DFT results

unsupported (101) nanosheet comprising 8 cationic layers of orthorhombic Pca21-HfO₂, polar axis [001], H₂O-covered surfaces (4 H₂O/36 Å² each)
functional: r2SCAN+rVV10
remark: not checked against measurements; it may have no barrier to the lower form; only metastable
mean cation Bader charge in cation layer 1 (counted from the polarization's positive face): 2.67 e
mean cation Bader charge in cation layer 2 (counted from the polarization's positive face): 2.66 e
mean cation Bader charge in cation layer 3 (counted from the polarization's positive face): 2.66 e
mean cation Bader charge in cation layer 4 (counted from the polarization's positive face): 2.66 e
mean cation Bader charge in cation layer 5 (counted from the polarization's positive face): 2.67 e
mean cation Bader charge in cation layer 6 (counted from the polarization's positive face): 2.66 e

unsupported (011) nanosheet comprising 8 cationic layers of orthorhombic Pca21-ZrO₂, polar axis [001], H₂O-covered surfaces (1 H₂O/38 Å² each)
functional: r2SCAN+rVV10
remark: not checked against measurements; it may have no barrier to the lower form; only metastable
mean cation Bader charge in cation layer 1 (counted from the polarization's positive face): 2.63 e
mean cation Bader charge in cation layer 2 (counted from the polarization's positive face): 2.68 e
mean cation Bader charge in cation layer 3 (counted from the polarization's positive face): 2.67 e
mean cation Bader charge in cation layer 4 (counted from the polarization's positive face): 2.68 e
mean cation Bader charge in cation layer 5 (counted from the polarization's positive face): 2.68 e
mean cation Bader charge in cation layer 6 (counted from the polarization's positive face): 2.68 e